MnBiRu2O6 (space group R3) by PBEsol -> E_f -1.02 eV atom⁻¹
Bi2O2Se (space group I4/mmm), (101) surface, 3.7 Å film by PBE -> calculated direct band gap 1.922 eV
HfSnO4 (space group P-421m), neutral hafnium-site vacancy, 48-atom supercell by PBEsol -> M_tot per cell 3.926 Bohr magnetons, maximum site-projected spin moment 0.481 Bohr magnetons
Cd3Be3S5Se (space group P3m1), neutral Be vacancy (site 3 of 3), 36-atom cell, from the pure elements by PBEsol -> E_form 3.87 eV
Y3LuNi4Sb4 (space group P-43m) by r2SCAN -> E_f -0.99 eV atom⁻¹
HfNbZr2Ti2N6 (space group Amm2) by PET-MAD-S 1.6 (machine-learned potential) -> mean atomic volume 11.1 Å³/atom
wurtzite InAs (11-20), 6.6 Å thick by PBE -> ionization energy 5.21 eV [experiment: InAs (F-43m): ionisation energy 5.42 eV]
GaInN2 (space group R-3m), (11-20) surface, 7.9 Å film by PBE+D3(BJ) -> work function φ 4.36 eV